Q: What does PBEsol+D3(BJ) give for a neutral native Zn interstitial (Zn$_\text{i}$) in Zn$_{2}$SSe [P3m1, #156] (supercell size: 36 atoms, reference: pure elements) (remark: doubtful: it includes the strain energy of another functional's geometry)?
A: The defect formation energy is 2.86 eV.

Task: estimate the DFT-LDA result for a neutral Sn-on-Ge antisite defect (Sn$_\text{Ge}$) in SnSi$_{3}$Ge$_{4}$ [P-43m, #215] (supercell size: 32 atoms, reference: pure elements).
Answer: defect formation energy 0.34 eV

Q: What does DFT (PBE) give for a neutral C monovacancy (V$_\text{C}$) (site 2 of 2) in Si$_{4}$C$_{3}$Ge [I-42m, #121] (supercell size: 32 atoms, reference: pure elements)?
A: The defect formation energy is 0.99 eV.

Q: What does DFT (r2SCAN) give for a neutral O monovacancy (V$_\text{O}$) in rutile germanium dioxide (germanium-rich, 24 atoms/cell)?
A: The defect formation energy is 2.38 eV.